Calculated properties

formula & space group & system & theory & remark & result \\
\hline
InGa2PSb2 & Cm & - & LDA & - & density of states within about 0.4 eV of the Fermi level 0.101 states/eV per atom \\
Ge$_{3}$S$_{3}$Se$_{2}$Te & P3m1, no. 156 & - & rVV10 & - & density of states within about 0.2 eV of the Fermi level 0.354 states/eV per atom \\
Sc2TiAl & Fm-3m & - & PET-OMat-S (machine-learned potential) & - & volume 20.3 Å³ per atom \\
TiAl3-type Pd$_{3}$In & - & +2% biaxial strain parallel to (110), zero out-of-plane strain & GGA-PBEsol & - & lowest optical phonon at the zone centre (negative if imaginary) 123.4 cm⁻¹ \\
Mg$_{3}$Zn$_{2}$Se$_{2}$Te$_{3}$ & R3m, no. 160 & +3% biaxial strain parallel to (10-10), zero out-of-plane strain & r²SCAN & - & energy relative to the unstrained cell 16.34 meV/atom; mean in-plane stress, positive in tension 2.832 GPa \\
InAl$_{5}$As$_{6}$ (indium aluminum arsenide) & P3m1, no. 156 & - & LDA & doubtful: it includes the strain energy of another functional's geometry & formation energy -0.43 eV per atom \\
NaCl-type ScSe & - & +2% equibiaxial strain in (001) & LAK & - & density of states within about 0.2 eV of the Fermi level 0.669 states/eV per atom; mean Fermi velocity 6.115 10⁵ m/s; energy relative to the unstrained cell 9.906 meV/atom; mean in-plane stress, positive in tension 3.947 GPa \\
LuScSi (lutetium scandium silicide) & I4/mmm, no. 139 & - & HSE06 & - & computed band gap 0.00 eV \\